DFT results

hydroxylated m-HfO2(-111) (2.3 terminal OH/nm², 2.3 bridging OH/nm²), reaction [C6H5N]H* + Ru(EtCp)2 → [C6H5N]Ru(EtCp)* + EtCpH (Ru(EtCp)2 = bis(ethylcyclopentadienyl)ruthenium) at a full inhibitor layer of aniline (bound by aniline + OH* → C6H6N* + H2O; 4.6 per nm²), 1.31 nm² supercell | r2SCAN+rVV10 (remark: not checked against measurements; from a constrained structure, not a true saddle) | ΔE_TS (vs. separated reactants): 9.92 eV | activation barrier relative to the adsorbed state: 10.55 eV
bare Ru(0001), reaction C3H8ClSi* + H2O → SiMe3Cl + OH* at a full inhibitor layer of chlorotrimethylsilane (bound by SiMe3Cl → SiC3H8Cl* + ½ H2; 2.5 per nm²), 1.57 nm² cell | rev-vdW-DF2//r2SCAN+rVV10 (remark: r2SCAN+rVV10 missed its lab check on layers' densities and losses; a barrierless path may exist; a higher saddle may lie on the way; other bonds change too; some of the layer's molecules broke further as it was packed) | ΔE_TS (vs. separated reactants): -0.02 eV | largest barrier from any local minimum along the path: 0.66 eV
clean W(110) surface, reaction Hf(OtBu)4 → C16H35HfO4* + H* (by C-H scission; Hf(OtBu)4 = tetrakis(tert-butoxo)hafnium) at a full inhibitor layer of butanethiol (bound by BuSH → C4H9S* + ½ H2; 6.1 per nm²), 1.48 nm² supercell | rev-vdW-DF2//r2SCAN+rVV10 (remark: not checked against measurements; from a constrained structure, not a true saddle) | ΔE_TS (vs. separated reactants): 6.36 eV | activation barrier relative to the adsorbed state: 6.91 eV | inhibitor-induced shift in transition-state energy (inhibited minus uninhibited surface, each at its best site): 8.59 eV
clean Cu(111) surface, reaction [C5H7O2]* + Ru(PhEt)(Et-chd) → [C5H7O2]Ru(PhEt)* + Et-chd (Ru(PhEt)(Et-chd) = (1-ethyl-1,4-cyclohexadiene)(ethylbenzene)ruthenium) at a full inhibitor layer of acetylacetone (enol) (bound by Hacac → C5H7O2* + ½ H2; 2.7 per nm²), less one molecule per cell,, 1.48 nm² supercell | rev-vdW-DF2//r2SCAN+rVV10 (remark: not checked against measurements; from a constrained structure, not a true saddle; the constraint may raise the top; the true top may be higher) | ΔE_TS (vs. separated reactants): 0.77 eV | activation barrier relative to the adsorbed state: 1.74 eV